Compound, Space group, System, Theory, Remark, ΔE_sub [eV]
CoMgLi2F6, "R3, #146", "sodium substituting for lithium (6-fold site), 1 out of 8", r²SCAN, -, 0.57
Pd3Ba4, "I-43d, #220", "gold substituting for palladium, 1 out of 12", GGA-PBEsol, -, -0.32
SnS2, "I41/amd, #141", "iridium substituting for tin, 1 out of 8", r2SCAN+D3(BJ), -, 0.40
In2ZnCu2S5, "P1, #1", "silicon substituting for indium (site 1 of 2), 1 out of 8", GGA-PBEsol, -, 0.96
AlWO4, "C2/m, #12", "palladium substituting for aluminum, 1 out of 8", SG4, -, 7.01
β-Ge3N4, -, "tantalum substituting for germanium, 1 out of 12", MACE-MPA-0+D3(BJ) (machine-learned potential), -, -0.87
ScPtGa, P31m, "Hg substituting for Ga, 1 in 9", HSE, -, 1.08
VTa4HfC4, "P2/m, #10", "sulfur substituting for carbon (next to 2 Hf, 3 Ta and 1 V), 1 out of 16", GGA-PBEsol, -, 1.08
Cu6Pd5Pt, "C2/m, #12", "gold substituting for copper (next to 6 Pd and 2 Pt), 1 out of 18", r²SCAN, -, 0.40
Ba2AgIn7, C222, "Mg substituting for In (site 1 of 5), 1 in 21", HSE, -, 0.20
MoNb2CN2, "P3m1, #156", "lead substituting for niobium (next to 3 C and 3 N), 1 out of 8", r2SCAN+rVV10+SOC, -, 6.73
SnZnAg2STe3, "Cm, #8", "bismuth substituting for tellurium (site 2 of 2), 1 out of 12", rev-vdW-DF2, doubtful: it includes the strain energy of another functional's geometry, 0.62
stannite ZnCu2SiTe4, "I-42m, #121", "indium substituting for copper, 1 out of 8", HSE, doubtful, 2.07
Mn3CrMg2S8, "R-3m, #166", "arsenic substituting for sulfur (next to 1 Mg and 3 Mn), 1 out of 16", r²SCAN, -, 1.46
ThCo2P2, P4/nmm, "Sb substituting for P (4-fold site), 1 in 12", r2SCAN+rVV10, doubtful: it includes the strain energy of another functional's geometry, 2.50
TiHfSr2O6, "C2/m, #12", "vanadium substituting for titanium, 1 out of 4", r2SCAN+rVV10, -, 2.34